formula; system; theory; remark; result
InAs:Sc (F-43m, N_Sc = 2.8×10²⁰ cm⁻³, 1.56% of In sites); neutral dopants in a periodic supercell, undoped r2SCAN+rVV10 lattice parameters; DFT-r2SCAN; not checked against measurements; "mean linear lattice strain if the cell were freed 0.002 %; linear lattice strain per dopant density 0.06 Å³; calculated change in the band gap from the dopants' lattice strain alone 0.000 eV"
diamond (Fd-3m) with Ge on 3.12% of the C sites (5.5×10²¹ cm⁻³); periodic array of neutral dopants, at the undoped r2SCAN lattice; DFT-r2SCAN; -; "mean linear lattice strain if the cell were freed 2.096 %; linear lattice strain per dopant density 3.78 Å³"
BP (F-43m) with a substitutional germanium concentration of 2.7×10²¹ cm⁻³ (6.25% of the phosphorus sublattice); neutral dopants in a periodic supercell, undoped r2SCAN lattice parameters; DFT-r2SCAN; not checked against measurements; "mean linear lattice strain if the cell were freed 0.317 %; linear lattice strain per dopant density 1.18 Å³; calculated change in the band gap from the dopants' lattice strain alone 0.013 eV"
ZnO:Sc (P6₃mc) with [Sc] = 5.9×10²⁰ cm⁻³ (1.39% of Zn sites); neutral dopants in a periodic supercell, undoped r2SCAN lattice parameters; DFT-r2SCAN; not checked against measurements; "mean linear lattice strain if the cell were freed 0.147 %; lattice strain along c if the cell were freed 0.110 %; lattice strain perpendicular to c if the cell were freed 0.166 %; linear lattice strain per dopant density 2.50 Å³; calculated change in the band gap from the dopants' lattice strain alone -0.006 eV"
BAs (F-43m) with a substitutional sulfur concentration of 2.3×10²¹ cm⁻³ (6.25% of the arsenic sublattice); neutral dopants in a periodic supercell, undoped r2SCAN lattice parameters; DFT-r2SCAN; not checked against measurements; "mean linear lattice strain if the cell were freed -0.307 %; linear lattice strain per dopant density -1.35 Å³; calculated change in the band gap from the dopants' lattice strain alone -0.010 eV"
InGaZnO4 (space group R3m) with 6.25% Pb substitution on the In sublattice (7.7×10²⁰ cm⁻³); crystal with Ga and Zn segregated by layer, superlattice of neutral dopant atoms, dopant-free r2SCAN cell parameters; DFT-r2SCAN; not checked against measurements; "mean linear lattice strain if the cell were freed 0.186 %; lattice strain along c if the cell were freed 0.076 %; lattice strain perpendicular to c if the cell were freed 0.241 %; linear lattice strain per dopant density 2.43 Å³; calculated change in the band gap from the dopants' lattice strain alone -0.019 eV"
AlP:Se (F-43m, N_Se = 7.6×10²⁰ cm⁻³, 3.12% of P sites); neutral dopants in a periodic supercell, undoped r2SCAN lattice parameters; DFT-r2SCAN; not checked against measurements; "mean linear lattice strain if the cell were freed 0.047 %; linear lattice strain per dopant density 0.62 Å³; calculated change in the band gap from the dopants' lattice strain alone 0.003 eV"
substitutionally Zr-doped MgZnO2 (Pmc21, 6.25% of Mg sites, 1.3×10²¹ cm⁻³); ordered alloy, neutral dopants in a periodic supercell, undoped r2SCAN lattice parameters; DFT-r2SCAN; not checked against measurements; "mean linear lattice strain if the cell were freed 0.724 %; lattice strain along a if the cell were freed 0.961 %; lattice strain along b if the cell were freed 0.714 %; lattice strain along c if the cell were freed 0.498 %; linear lattice strain per dopant density 5.47 Å³; calculated change in the band gap from the dopants' lattice strain alone -0.061 eV"
4H-SiC (P63mc) with Tl on 1.56% of the Si sites (7.6×10²⁰ cm⁻³); periodic array of neutral dopants, site beside 4 C (hexagonal), at the undoped r2SCAN lattice, site symmetry 3m; DFT-r2SCAN; "not checked against measurements; another form is close in energy, and other methods may prefer it"; "mean linear lattice strain if the cell were freed 0.309 %; lattice strain along c if the cell were freed 0.374 %; lattice strain perpendicular to c if the cell were freed 0.276 %; linear lattice strain per dopant density 4.08 Å³; calculated change in the band gap from the dopants' lattice strain alone -0.004 eV"
AlAs (F-43m) with a substitutional sulfur concentration of 1.4×10²¹ cm⁻³ (6.25% of the arsenic sublattice); neutral dopants in a periodic supercell, undoped r2SCAN lattice parameters; DFT-r2SCAN; not checked against measurements; "mean linear lattice strain if the cell were freed -0.365 %; linear lattice strain per dopant density -2.67 Å³; calculated change in the band gap from the dopants' lattice strain alone -0.017 eV"
SiGe:Mg (F-43m, N_Mg = 7.3×10²⁰ cm⁻³, 3.12% of Ge sites); ordered alloy, neutral dopants in a periodic supercell, undoped r2SCAN lattice parameters; DFT-r2SCAN; not checked against measurements; "mean linear lattice strain if the cell were freed 0.260 %; linear lattice strain per dopant density 3.55 Å³; calculated change in the band gap from the dopants' lattice strain alone 0.012 eV"
InGaZnO4 (R3m) with B on 11.1% of the In sites (1.4×10²¹ cm⁻³); crystal with Ga and Zn in separate layers, periodic array of neutral dopants, at the undoped r2SCAN lattice, site symmetry m; DFT-r2SCAN; "not checked against measurements; another form is close in energy, and other methods may prefer it"; "mean linear lattice strain if the cell were freed -0.201 %; lattice strain along c if the cell were freed 0.471 %; lattice strain perpendicular to c if the cell were freed -0.537 %; linear lattice strain per dopant density -1.47 Å³; calculated change in the band gap from the dopants' lattice strain alone 0.006 eV"